- B diffusion along the Σ13 (31-40)[0001] symmetric tilt grain boundary in hcp Ru: DFT (PBEsol) (remark: the same calculation in r2SCAN missed its lab check) substitutional B energy relative to the most stable B site there 0.56 eV, ΔE(B_i) relative to the most stable B state there 0.00 eV